r2SCAN meta-GGA predicts that the Ag-Sn compound Ag5Sn in R32, #155 has a magnetization M of 0.00 μB per atom.
r2SCAN meta-GGA predicts that the praseodymium lead nitride Pr2PbN in P63/mmc, #194 (remark: 4f moments left out) has a magnetization M of 0.00 μB per atom.
r2SCAN meta-GGA predicts that cubic antiperovskite Ca3PN has a magnetization M of 0.00 μB per atom.
rev-vdW-DF2 predicts that InNO2Cl2 in Cmcm, #63 has a magnetization M of 0.00 μB per atom.
r2SCAN meta-GGA predicts that Sr3ZnTa2O9 in P4/mmm has a magnetization M of 0.00 μB per atom.
vdW-DF-cx gives Tl2BeF4 in P3 a magnetization M of 0.00 μB per atom.
r2SCAN+rVV10 gives the Y-Tl compound Y2Tl in P63/mmc, #194 a magnetization M of 0.32 μB per atom.
r2SCAN+rVV10 predicts that the cesium tin bromide CsSnBr3 in Cmcm, #63 has a magnetization M of 0.00 μB per atom.